First-principles data

gaseous SeH(NEt2)⁺, doublet, cation of: (diethylamido)hydridoselenium by ωB97X-D3(BJ) (remark: the ion is at best metastable) → Hirshfeld charge on Se 0.38 e, Hirshfeld partial charge on the terminal hydrogen bound to the central selenium 0.10 e, NEt2 ligand charge (Hirshfeld) 0.53 e, Hirshfeld ρs(Se) 0.37, Hirshfeld spin population of the monatomic H ligand on the central Se 0.01, Hirshfeld spin population of the diethylamido group 0.62